With GGA-PBEsol, we obtain for AgY2 (P4/mmm) (lattice parameters set to MgY2 values) a phonon contribution to the basal-plane electrical resistivity at 300 K of 37.78 μΩ cm, a c-axis electron-phonon resistivity at 300 K of 127.8 μΩ cm, a dimensionless electron–phonon coupling λ_el-ph of 0.432 and an electronic mean free path ℓ at 300 K of 3.332 nm. With r²SCAN, we obtain for BaCu2GaS4 (I-42m) (remark: doubtful) a phonon contribution to the basal-plane electrical resistivity at 300 K of 115.8 μΩ cm, a c-axis electron-phonon resistivity at 300 K of 289.0 μΩ cm, a dimensionless electron–phonon coupling λ_el-ph of 0.611 and an electronic mean free path ℓ at 300 K of 2.664 nm.